Computed values

r2SCAN on rescaled PBEsol geometries gives (0001) cleavage through a layer of interstitial H in hexagonal Co (P6₃/mmc, No. 194) (hydrogen sheet concentration 38.25/nm², equivalent to 2 in each primitive planar cell, neutral supercell, split at an interlayer distance of 1.98 Å) (remark: not checked against measurements) an ideal work of separation to form two relaxed surfaces of 0.686 J m-2.
RPBE on rescaled r2SCAN geometries gives brittle cleavage along a (0001) sheet of Ti solutes occupying Ru lattice sites in hexagonal Ru (P6₃/mmc, No. 194) (Ti coverage 3.95 atoms nm⁻² or 1 per 4 primitive 1×1 cells, no net cell charge, cleavage through a 2.13 Å interlayer gap) (remark: not checked against measurements) an ideal work of separation to form two relaxed surfaces of 4.75 J m-2.
PBEsol on rescaled r2SCAN geometries gives brittle cleavage along a (111) sheet of Zn solutes occupying Cu lattice sites in cubic Cu (Fm3̄m, No. 225) (Zn coverage 4.52 atoms nm⁻² or 1 per 4 primitive 1×1 cells, no net cell charge, cleavage through a 2.06 Å interlayer gap) (remark: not checked against measurements) an ideal work of separation to form two relaxed surfaces of 3.09 J m-2.
PBEsol on rescaled r2SCAN geometries predicts that brittle cleavage along a (111) sheet of Ta solutes occupying Al lattice sites in cubic Al (Fm3̄m, No. 225) (Ta coverage 3.63 atoms nm⁻² or 1 per 4 primitive 1×1 cells, no net cell charge, cleavage through a 2.30 Å interlayer gap) (remark: not checked against measurements) has an ideal work of separation to form two relaxed surfaces of 2.26 J m-2.
RPBE on rescaled r2SCAN geometries predicts that cleavage on the (310) plane of RuAl (Pm-3m) (cut between atomic planes 0.94 Å apart, with Ru and Al outermost on both sides) (remark: not checked against measurements; may be of another magnetic state) has a relaxed W_sep (1×1 cell, total for the two surfaces) of 4.65 J m-2, an unrelaxed cleavage energy (total for both faces) of 5.08 J m-2 and a rigid-block cohesive strength estimated at the separation of maximum traction in r2SCAN of 31.0 GPa.
PBEsol on rescaled r2SCAN geometries gives (110) cleavage of cubic Mo (Im3̄m, No. 229) (cleaved between atomic layers spaced 2.23 Å apart) (remark: not checked against measurements) a relaxed W_sep (1×1 cell, total for the two surfaces) of 6.24 J m-2, an unrelaxed cleavage energy (total for both faces) of 6.41 J m-2 and a rigid-block cohesive strength estimated at the separation of maximum traction in r2SCAN of 40.2 GPa.